| formula | space group | system | method | remark | electron affinity [eV] |
|---|---|---|---|---|---|
| C6FeN6Pb2 | P-3, no. 147 | freestanding sheet, 1 monolayer | r²SCAN+rVV10 | - | 0.84 |
| ordered In0.5Ga0.5P0.5As0.5(010) surface | Pmm2, no. 25 | 14.2 Å thin film | r2SCAN | - | 4.29 |
| AsIn4NP2(010) surface | Cm, no. 8 | 10.1 Å thin film | r²SCAN+rVV10 | - | 4.50 |
| InSbSe | Cm, no. 8 | freestanding sheet, 1 monolayer | mTASK | doubtful: the run may have ended in a false, metastable or unconverged electronic or spin state | 2.94 |